Simulation summary

The (100) facet of Pd2PrSi2 [I4/mmm] (film 4.1 angstroms in thickness) was studied in PBEsol+SOC (remark: not the ground state), where its work function equals 4.10 eV. Within HSE06 hybrid DFT, the (101) facet of PtMo4Ta5 [P4/mmm] (film 12.6 angstroms in thickness) (remark: doubtful: the cells may differ in a second way, such as a distortion that only some of them made, so their differences needn't come from the stated change) is found to have a work function of 3.70 eV. Within HSE06 hybrid DFT, the (101) facet of Cu2Nb [I4/mmm] (film 10.5 angstroms in thickness) is found to have a work function of 4.34 eV. The (110) facet of RhCr [P4/mmm] (film 9.2 angstroms in thickness) was studied in r2SCAN meta-GGA, where its work function equals 4.50 eV. A Hg-for-In substitution in a sheet of InSbSe3 (substituted fraction x = 1/4) was studied in r2SCAN meta-GGA (remark: doubtful), where its work function equals 5.51 eV. The (100) surface of Sb4Se3Te3 [Immm] (8.5 Å film) was studied in HLE17 (remark: doubtful), where its work function equals 5.67 eV. The (11-20) facet of Cu2SrBaSi2 [P-3m1] (film 4.1 angstroms in thickness) was studied in DFT (PBEsol), where its work function equals 3.03 eV. The (110) facet of TaSi2C3 [Cmc21] (film 9.8 angstroms in thickness) was studied in r2SCAN+SOC, where its work function equals 3.54 eV. The (100) facet of Ni2CaP4 [Fddd] (film 6.4 angstroms in thickness) was studied in HSE06 hybrid DFT, where its work function equals 4.36 eV. Within r2SCAN+D4, the (101) facet of Sr4Ba3 [I4/mmm] (film 14.2 angstroms in thickness) is found to have a work function of 2.45 eV. The (101) facet of Pb2AlZr5 [I4/mcm] (film 4.9 angstroms in thickness) was studied in HSE06 hybrid DFT, where its work function equals 3.69 eV. The (101) facet of U2O2Te [I4/mmm] (film 3.7 angstroms in thickness) was studied in DFT (PBEsol) (remark: doubtful), where its work function equals 2.48 eV. Within DFT (PBEsol), the (110) facet of SnWS3Te [Imm2] (film 10.5 angstroms in thickness) is found to have a work function of 5.12 eV. Within r2SCAN+D3(BJ), the (110) facet of AlAg4Sc5 [P4/mmm] (film 9.6 angstroms in thickness) is found to have a work function of 3.74 eV. Within DFT (PBEsol), the (100) facet of RuMoGe4 [P21/m] (film 12.6 angstroms in thickness) is found to have a work function of 4.60 eV. The (110) facet of AgAu8 [I4/mmm] (film 12.2 angstroms in thickness) was studied in HSE06 hybrid DFT, where its work function equals 4.94 eV.